transition-state theory on r2SCAN+rVV10 predicts that tetrakis(dimethylamido)hafnium adsorbed on a full inhibitor layer of acetylacetone (enol) (bound by Hacac → C5H7O2* + ½ H2; 2.5 per nm²) on bare Ru(0001) (1.57 nm² cell) (remark: not checked against measurements; with estimated vibrations) has an Arrhenius activation energy for molecular desorption (250 °C) of 0.87 eV, a log10 of the prefactor of molecular desorption in s⁻¹ at 250 °C of 19.1, a log10 of the molecular desorption rate constant in s⁻¹ at 150 °C of 8.7, a log10 of the molecular desorption rate constant in s⁻¹ at 250 °C of 10.7 and a log10 of the molecular desorption rate constant in s⁻¹ at 350 °C of 12.1.
transition-state theory on optB88-vdW//r2SCAN+rVV10 predicts that Mo(C6H6)2 adsorbed on a full inhibitor layer of acetylacetone (enol) (bound by Hacac → C5H7O2* + ½ H2; 3.4 per nm²), less one molecule per cell, on bare TiN(100) (1.78 nm² cell) (remark: not checked against measurements; a structure isn't fully relaxed; its electronic state is in doubt; with estimated vibrations) has an Arrhenius activation energy for molecular desorption (250 °C) of 0.53 eV, a log10 of the molecular desorption rate constant in s⁻¹ at 150 °C of 10.1, a log10 of the molecular desorption rate constant in s⁻¹ at 250 °C of 11.3 and a log10 of the molecular desorption rate constant in s⁻¹ at 350 °C of 12.1.
transition-state theory on rev-vdW-DF2//r2SCAN+rVV10 gives HfCl4 adsorbed on a full inhibitor layer of 2,2,6,6-tetramethyl-3,5-heptanedione (enol) (bound by Hthd + OH* → C11H19O2* + H2O; 1.4 per nm²), less one molecule per cell, on amorphous SiO2 with 4.1 OH per nm² (1.45 nm² cell) (remark: not checked against measurements; one patch of a glass that a learned potential made; the slab has a lower form; with estimated vibrations) an Arrhenius activation energy for molecular desorption (250 °C) of 1.20 eV, a log10 of the molecular desorption rate constant in s⁻¹ at 150 °C of 3.4, a log10 of the molecular desorption rate constant in s⁻¹ at 250 °C of 6.1 and a log10 of the molecular desorption rate constant in s⁻¹ at 350 °C of 8.0.
transition-state theory on rev-vdW-DF2//r2SCAN+rVV10 gives HfCl4 adsorbed on a full inhibitor layer of butylamine (bound by BuNH2 + OH* → C4H10N* + H2O; 4.2 per nm²), less one molecule per cell, on amorphous HfO2 with 6.7 OH/nm² (surface cell area 1.19 nm²) (remark: not checked against measurements; one patch of a glass that a learned potential made; with estimated vibrations) an Arrhenius activation energy for molecular desorption (250 °C) of 1.67 eV, a log10 of the molecular desorption rate constant in s⁻¹ at 150 °C of -2.7, a log10 of the molecular desorption rate constant in s⁻¹ at 250 °C of 1.1 and a log10 of the molecular desorption rate constant in s⁻¹ at 350 °C of 3.7.